Simulation summary

## amorphous ternary oxide containing indium and gallium in a mole ratio of 3 to 1, O atom (bonded to 3 In; 2.76 Å from the defect) at an O vacancy holding one H (charge +1; as H on metal; the missing O was bonded to 3 In; nearest metals In at 2.0 Å, In at 2.1 Å, In at 2.2 Å, In at 3.7 Å and In at 3.7 Å)
r2SCAN results
remark: not checked against measurements; a learned potential made the glass; without the cell's charged background, about 0.2 eV higher per unit of positive charge; with the core hole its sign may differ
O 1s binding energy shift in the initial-state approximation, relative to the O mean in the pristine film: 0.09 eV
initial-state chemical shift of the O 1s XPS binding energy from the same atom's defect-free value: 0.26 eV

## amorphous multicomponent oxide with In, Ga and Zn cations in a mole ratio of 3:1:1, O atom (bonded to 1 In and 2 Ga; 2.94 Å from the defect) at an O vacancy holding one H (charge +1; as H on metal; the missing O was bonded to 3 In; nearest metals In at 2.0 Å, In at 2.1 Å, In at 2.2 Å, In at 3.2 Å and Ga at 3.6 Å)
r2SCAN results
remark: not checked against measurements; a learned potential made the glass; without the cell's charged background, about 0.2 eV higher per unit of positive charge; with the core hole its sign may differ
O 1s binding energy shift in the initial-state approximation, relative to the O mean in the pristine film: 0.01 eV
initial-state chemical shift of the O 1s XPS binding energy from the same atom's defect-free value: 0.19 eV